Q: What does HSE06 give for Nb₄B₂SnGe [P-6m2, #187]?
A: The average DOS within approximately ±0.2 eV of the Fermi level is 0.456 states/eV per atom.